DFT results

crystal  case  theory  remark  O 1s XPS shift due to final-state effects, measured from the substrate's own peak [eV]
hydroxylated (0001) surface of wurtzite ZnO with 5.6 bridging OH groups per nm²  surface O atom (bonded to H and Zn, and to Al of the adsorbate; 0.7 Å above the adsorbate-free surface's top heavy atom) beside reacted AlMe3 (split into C2H6Al (on O) and CH3 (on Zn)), at a coverage of 0.92/nm²  r2SCAN ΔSCF on r2SCAN+rVV10 geometries  its lab check passed, but had no case like this; the slab has an unscreened polarization field; other products may be lower  1.54